Compound  Space group  Case  measured  Method  Remark  Result
tin(II) oxide  Pmn2₁, No. 31  +6.75% shear, axes [100] and [001]  -  PET-MAD-S 1.6+D3(BJ) (machine-learned potential)  -  E(ε) − E(0) 7.732 meV atom⁻¹; shearing stress (τ) 1.888 GPa
copper thiochromite  Fd3̄m, No. 227  initially I41/amd  -  SCAN  -  DOS within ~0.4 eV of EF 0.329 states/eV per atom; maximum atom-resolved spin moment 2.850 Bohr magnetons
C₁₁H₂₀N₂Se₃  P1, No. 1  -  -  vdW-DF  doubtful: it includes the strain energy of another functional's geometry  formation enthalpy -0.09 eV per atom
CrCdO2  R-3m  -  -  TM  -  computed bandgap energy 0.00 eV
LuSc2InN4  P2/m  -  -  MACE-MPA-0 (machine-learned potential)  -  formation enthalpy -1.40 eV per atom
Sc₃As₂Se  P3̄m1, No. 164  uniaxial [112̄0] strain of +1%  -  PET-OMat-S (machine-learned potential)  -  mean atomic volume 20.8 Å³/atom
InSnBi  Cm, No. 8  -  -  PET-OMat-S (machine-learned potential)  -  G_Hill 12.00 GPa; Young's modulus (Voigt–Reuss–Hill average) 30.76 GPa; polycrystalline Poisson's ratio ν (Hill average) 0.281; longitudinal sound velocity vl (polycrystalline) 2.332 km s⁻¹; transverse elastic wave velocity in the polycrystal 1.286 km s⁻¹; elastic Debye temperature θD 132.0 K
Ag3LaGa2O6  C2/m  -  -  PBEsol  -  CBM effective mass 0.40 m_0
Pb₃Ge₅Se₂Te₆  Cm, No. 8  uniaxial [100] strain of -1%  -  LAK  -  computed lowest direct band-gap energy E_dir 0.699 eV
Mn2Ga2S5  P-3m1  spins ferromagnetic  -  LDA  -  magnetization M 1.02 μB/atom
CuAu-ordered copper indium disulfide  P4̄m2, No. 115  +1.6% biaxial (001) strain at constant perpendicular cell length  unstrained CuInS2 (chalcopyrite, I-42d): refractive index = 2.6  PBEsol  -  reflectance R at λ = 589 nm 25.71 %; refractive index at a wavelength of 589 nm 2.803; Im(ñ) at 589 nm 0.794; refractive index at a wavelength of 193 nm 1.893; Im(ñ) at 193 nm 1.670
Ni₈Mg  I4/mmm, No. 139  -  -  PBEsol  -  softest optical mode frequency at q = 0 (negative if unstable) 155.8 cm^-1
BaCaMg4Bi4  Cmme  -  -  SevenNet-l3i5 (machine-learned potential)  -  mean atomic volume 32.7 Å³/atom
NpB2Ge  R-3m  -  -  LDA  -  DOS within ~0.4 eV of EF 1.647 states/eV per atom; spin polarization near EF 69.31 %; maximum atom-resolved spin moment 3.191 Bohr magnetons
MnInSi  Pnma  -  -  r2SCAN  -  mean atomic volume 15.0 Å³/atom
Pd₂FeCo  Imm2, No. 44  -  -  PBEsol  without LO-TO splitting  highest optical phonon frequency at Γ 287 cm^-1
MnCd₂Bi₃S₆  C2/m, No. 12  -  -  AM05  not the ground state  magnetization M 0.24 μB/atom
ZnAl₄As₄S  R3m, No. 160  -3.6% (0001) biaxial strain  -  TASK  -  hole effective mass mh* harmonically averaged over directions 0.391 m_0
Cr₅Te₄  I4/m, No. 87  -  -  r2SCAN  doubtful  computed bandgap energy 0.00 eV
SrCa3O12  C2  -  -  r2SCAN  -  Sr-site bond length averaged over the 6 nearest neighbours 2.531 Å
FeSbSe  P2₁/c, No. 14  -1.2% (001) biaxial strain  -  PET-OMat-S (machine-learned potential)  -  E(ε) − E(0) 5.016 meV atom⁻¹; ⟨σ∥⟩ (tension positive) -3.762 GPa
Li₉NS₃  Pm3̄m, No. 221  -  -  r2SCAN  -  formation enthalpy -1.22 eV per atom
Ba₂ZrTaO₆  Fm3̄m, No. 225  -  -  LDA  -  computed bandgap energy 0.00 eV
Pt₂Si₃  P6₃/mmc, No. 194  pressure: 8 GPa  -  LAK  -  DOS within ~0.2 eV of EF 0.229 states/eV per atom
zinc telluride  P6₄22, No. 181  -3.6% biaxial (112̄0) strain at constant perpendicular cell length  unstrained ZnTe (F-43m): hole mass = 0.65 m_e (298 K)  PBEsol  -  hole effective mass mh* harmonically averaged over directions 0.137 m_0; E(ε) − E(0) 30.79 meV atom⁻¹; ⟨σ∥⟩ (tension positive) -5.749 GPa
Ni₂Mo₃O₈  P6₃mc, No. 186  uniaxial strain ∥ [0001]: +2%, transverse dimensions constant  -  r2SCAN  doubtful: a label or description may not fit the structure that was computed  magnetization M 0.31 μB/atom
BaCaIrZn₆  P3m1, No. 156  -  -  PBEsol  -  DOS within ~0.2 eV of EF 0.444 states/eV per atom
Ta₂Co₃NiSi₄  P4̄m2, No. 115  -  -  vdW-DF-cx  -  spin polarization near EF 3.56 %; maximum atom-resolved spin moment 0.312 Bohr magnetons
Mg₅Zn₃  Cmmm, No. 65  at the lattice parameters of Mg₅Au₃  -  PBEsol  -  DOS within ~0.2 eV of EF 0.338 states/eV per atom
ZrTiFe₂Ir₂Ga₂  P4̄m2, No. 115  -  -  MACE-MPA-0 (machine-learned potential)  -  mean atomic volume 14.5 Å³/atom
Mg₂Pb₅S₅Se₂  Cm, No. 8  uniaxial strain ∥ [010]: -3%, transverse dimensions constant  -  r2SCAN  -  CBM effective mass 0.26 m_0
Mo₂SSe₂Te  P3m1, No. 156  +3% (0001) biaxial strain  -  r²SCAN+rVV10  -  unit-cell edge length a 3.429 Å; lattice constant c 13.00 Å; density 6.395 g/cm³; average distance from each atom to its closest neighbor 2.550 Å; minimum first-shell distance around Se 2.547 Å; distance from Se to its farthest first-shell neighbor 2.569 Å